Within harmonic transition-state theory on rev-vdW-DF2, the reaction Rh(acac)3* → Rh(CH3C(O)CHC(CH2)O)(acac)2* + H* on Rh(111) (acac: acetylacetonate) (remark: this method missed its lab check on barriers) is found to have a log10 of the rate constant of the forward reaction in s⁻¹ at 200 °C of 10.0, a log10 of the rate constant of the forward reaction in s⁻¹ at 300 °C of 10.6, a log10 of the rate constant of the forward reaction in s⁻¹ at 400 °C of 10.9, a log10 kb (s⁻¹ per site, unit coverages) at 300 °C of -0.1 and a log10 of the reactive sticking probability at 300 °C of 0.0.

An ordered monolayer of the thiol C10H5F17S (R-SH → RS* + H*, R = 1H,1H,2H,2H-perfluorodecyl, H* on a surface anion) on bare wurtzite ZnO(10-10) was studied in BEEF-vdW on rev-vdW-DF2 geometries (remark: this kind of calculation missed its lab check), where its grafting density σ with minimum energy per molecule (σ = 1.99, 2.39 or 2.98) equals 2.98 molecules/nm².

Within RPBE//rev-vdW-DF2, the elementary step AlH₂(CH₃O)* + * → AlH(CH₃O)* + H* on Al₃Ta(110) with Al termination (remark: the top lies below the separated reactants or products) is found to have a barrier height from the adsorbed reactant to the transition state of 0.47 eV and a transition-state energy relative to the gas-phase reactant of -1.37 eV.

A self-supporting film (orientation (101), thickness 0.59 nm) of MoSi₂ (moly disilicide) [I4/mmm] (6 atomic layers, Si termination top and bottom, bulk-truncated d12(Si–Mo) = 0.99 Å) was studied in PBEsol on rescaled r2SCAN geometries (remark: not checked against measurements), where its per-atom excess energy E_exc vs. bulk (0 K) equals 0.714 eV per atom and its excess energy per unit nominal surface area at 0 K equals 2.55 J m⁻².

Within PBEsol ΔSCF on HSE06 geometries, an N atom (bonded to 3 Si at 1.70 to 1.79 Å; 3.3 Å from the defect's centre; 3.7 Å into the amorphous Si3N4 from the interface) at an N vacancy (charge 0; spin moment 1 μB; 5.8 Å into the amorphous Si3N4 from the interface) in a stack of Si₃N₄ with an overlayer of SiO₂ (remark: atoms' shifts narrowly missed their lab check; one small model of the interface; atoms move off their sites) is found to have a N 1s chemical shift due to initial-state effects, relative to the same atom in the defect-free system of -0.26 eV and a contribution of final-state screening to the nitrogen 1s XPS shift compared with the same atom without the defect of 0.01 eV.

A Zn atom (bonded to 5 O at 1.95 to 2.47 Å) in amorphous In-Ga-Zn oxide (In:Ga:Zn = 5:1:6) (defect-free, quenched sample 1) was studied in r2SCAN with semicore states (remark: such values missed their lab check; a learned potential made the glass; the sign means little, as η is near 1), where its nuclear quadrupole coupling constant C_Q of ⁶⁷Zn equals -17.1 MHz.

Within r2SCAN+rVV10, Y/F co-substituted tetragonal HfO₂ of space group P42/nmc, with Y on 3.12% of cation sites and F on 1.56% of anion sites (stress-free, Hf₃₁YO₆₃F SQS supercell, one configuration) is found to have a V/N_cation of 33.18 Å^3.

OH⁻-mediated Si–O bond scission in [Si(OH)₃–OB(OH)₃]⁻ (borosilicate glass cluster model) in water (3 extra explicit H2O, [etchant] = 1 M, associative pathway) was studied in LC-ωPBE-D3(BJ)/SMD//B3LYP-D4 (remark: this method missed its lab check; continuum solvation is poor at so high a charge), where its Gibbs free energy of the reactant complex relative to the separated reactants at 25 °C equals 2.1 kJ/mol, its G_rel of the 1st TS (forming Si–O bond, 25 °C, zero at separated reactants) equals 69.6 kJ/mol, its relative Gibbs energy of the intermediate adduct (25 °C, separated reactants taken as zero) equals 43.3 kJ/mol, its ΔG‡ of the second TS (Si–O scission with H transfer, 25 °C) measured from the separated reactants equals 57.2 kJ/mol and its Gibbs free energy of the product complex relative to the separated reactants at 25 °C equals 15.0 kJ/mol.